Calculated properties

Task: estimate the r2SCAN result for a C dangling bond with three Si neighbors and an added F atom near the 4H-SiC(11-20)/SiO2 interface (0.9 Å on the 4H-SiC side of interface 1) (remark: one site in one model; the site was built around H, so may be tight; a lower structure may be missing; not checked against measurements).
Answer: ΔE_pass (molecular F2 reference, EF at 4H-SiC midgap, negative if exothermic) -2.83 eV and passivation reaction energy (negative if exothermic) from HF, releasing 1/2 H2 (Fermi level at mid-gap of 4H-SiC) -0.02 eV

Task: estimate the r2SCAN+rVV10 result for an m-HfO2 (-101) slab in vacuum (P21/c, 8 cation layers) (-3% equibiaxial strain, adsorbate-free) (remark: not checked against measurements).
Answer: distance between cation planes 1 and 2, counting inward from the surface (average of top and bottom faces) 1.913 Å, distance between cation planes 2 and 3, counting inward from the surface (average of top and bottom faces) 2.076 Å, distance between cation planes 3 and 4, counting inward from the surface (average of top and bottom faces) 2.077 Å and distance between cation planes 4 and 5, counting inward from the surface (average of top and bottom faces) 2.042 Å